According to PET-OMAD-S (machine-learned potential), Ga₃AgLa₂ (space group P3m1) has a V/N of 22.8 A^3/atom. According to HSE06, ordered Cd₀.₅Zn₀.₅Te (space group Pmm2) ((001) in-plane biaxial strain of -1%) has a calculated Eg^dir of 1.736 eV, a total energy per atom referenced to zero strain of 1.063 meV atom⁻¹ and an average in-plane stress (σxx + σyy)/2 (tensile > 0) of -0.537 GPa. According to rVV10, ordered Sn₀.₁₂₅Si₀.₈₇₅ (space group P4̄m2) has a V/N of 22.4 A^3/atom. At the PET-OMAD-S (machine-learned potential) level, Ga₂AuPt₃Mg₄ (space group C2) ((001) in-plane biaxial strain of +1%) shows a lowest optical-branch frequency at the BZ center (negative for an imaginary mode) of 50.13 cm-1.